DFT results

HSE06 run on PtV (Cmmm) finished: DOS within ~0.2 eV of E_F = 0.566 states/eV per atom, average Fermi velocity = 4.204 10⁵ m/s
MN12-SX run on Bi3GaSeTe5 (Pm) finished: computed bandgap energy = 0.6 eV
mTASK run on MgB2C2 (I4/mcm) finished: conduction-band effective mass = 0.32 m_e
BEEF-vdW run on Ga3AlP4 (Pmm2) finished: formation energy from the elements = -0.5 eV/atom
r2SCAN run on Zr3Rh2Cu (P4/mmm) finished: volume = 18 Å3/atom
HSE03 run on GaPtLaN (P4/nmm) finished: DOS within ~0.2 eV of E_F = 0.266 states/eV per atom
PET-OMat-S+D3(BJ) (machine-learned potential) run on Al2Ga2BP5 (R3m) finished: single-crystal elastic constant C44 = 45.55 GPa, Poisson's ratio (Hill) = 0.269, Vickers hardness predicted by an empirical model = 7.843 GPa, polycrystalline longitudinal elastic wave velocity v_l = 7.129 km/s, v_t (polycrystal) = 4.008 km/s, elastic Debye temperature θ_D = 502.6 K
PBEsol run on Sr2Ag2PAs (P-6m2), at 3 GPa finished: volume = 22 Å3/atom
HSE06 run on Y2B2O4SeS (Cm) finished: formation energy from the elements = -2.7 eV/atom
r2SCAN run on BiLaO2Se (P2_1/m) finished: formation energy from the elements = -2.2 eV/atom
r2SCAN run on HZO (I4_1/a) finished: volume = 11 Å3/atom
PBEsol run on Fr3OBr (P6_3/mmc) finished: mean electronic dielectric constant ε_∞ = 3.831, long-wavelength index of refraction (isotropic average) = 1.957
WC run on Ti6InSn (P-6m2), on the lattice of Ti6InGe finished: DOS within ~0.2 eV of E_F = 0.859 states/eV per atom
GFN1-xTB (tight binding) run on In5AlN6 (R3) finished: volume = 17 Å3/atom
DD-RSH-CAM run on InYRbCsO4 (P2/m) finished: computed bandgap energy = 5.4 eV
r2SCAN-L run on HgMgTe2 (Pmn2_1) finished: formation energy from the elements = -0.5 eV/atom
r2SCAN run on PbGe2S6 (Fdd2) finished: hole effective mass (harmonic mean over directions) = 1.341 m_e, arithmetic mean of the Voigt and Reuss shear moduli = 8.34 GPa, VRH Young's modulus = 20.70 GPa, Poisson's ratio (Hill) = 0.241, polycrystalline longitudinal elastic wave velocity v_l = 2.631 km/s, v_t (polycrystal) = 1.536 km/s
r2SCAN run on Ga4Ca2Se3S5 (Pm) finished: mean electronic dielectric constant ε_∞ = 5.535, long-wavelength index of refraction (isotropic average) = 2.353
PBEsol run on Ca2MgY3Te3Se3 (Cm) finished: bulk modulus B_0 = 59 GPa
PBEsol run on Ga2Ti6P (P-62m) finished: DOS within ~0.2 eV of E_F = 0.823 states/eV per atom, arithmetic mean of the Voigt and Reuss shear moduli = 79.92 GPa, VRH Young's modulus = 201.6 GPa, single-crystal elastic constant C11 = 248.5 GPa, single-crystal elastic constant C12 = 82.41 GPa, single-crystal elastic constant C13 = 101.6 GPa
MS-PBEl run on TiTaAl4 (Amm2) finished: computed bandgap energy = 0.0 eV
vdW-DF3-opt2 run on SnHf2S3Se3 (P3m1) finished: formation energy from the elements = -1.1 eV/atom
HSE06 run on Sr2MnO3 (Immm), +0.5% uniaxial strain along [010] finished: DOS within ~0.2 eV of E_F = 0.079 states/eV per atom, near-E_F spin polarization = -4.20 %, E_strained − E_unstrained = 0.209 meV atom⁻¹, longitudinal stress in uniaxial tension (+) or compression (−) = 0.944 GPa
PBEsol run on MnPdCuGe2 (I-4m2) finished: formation energy from the elements = 0.1 eV/atom
PBEsol run on ScSrTe3 (C2/m) finished: arithmetic mean of the Voigt and Reuss shear moduli = 12.95 GPa, VRH Young's modulus = 33.69 GPa, highest zone-center phonon frequency of the computed cell = 216.3 cm^-1, Poisson's ratio (Hill) = 0.301, polycrystalline longitudinal elastic wave velocity v_l = 3.054 km/s, v_t (polycrystal) = 1.630 km/s
MS0 run on AuLuSrS3 (Cmcm) finished: volume = 22 Å3/atom
PET-OMAD-S (machine-learned potential) run on B6As5N (P31m) finished: volume = 12 Å3/atom
PET-MAD-S 1.6 (machine-learned potential) run on AsSAt (P2_1/m) (remark: doubtful: it relaxed to a cell whose proportions differ from the given one's by over 8%) finished: formation energy from the elements = -0.2 eV/atom
SevenNet-0 (machine-learned potential) run on AlLaSn (P63/mmc) (remark: without LO-TO splitting) finished: maximum zone-center phonon frequency (no LO-TO splitting) = 291 cm^-1
WC run on Zn2AuRu (Fm-3m), in the unit cell of RuCuZn2 finished: DOS within ~0.2 eV of E_F = 0.335 states/eV per atom, average Fermi velocity = 6.025 10⁵ m/s
r2SCAN run on Pt2P3N (P21) (remark: doubtful) finished: hole effective mass (harmonic mean over directions) = 0.238 m_e
PET-OMat-S (machine-learned potential) run on NaAlBiH (P63mc) finished: arithmetic mean of the Voigt and Reuss shear moduli = 10.17 GPa, VRH Young's modulus = 26.19 GPa, single-crystal elastic constant C11 = 47.56 GPa, single-crystal elastic constant C12 = 20.57 GPa, single-crystal elastic constant C13 = 12.23 GPa, single-crystal elastic constant C33 = 20.36 GPa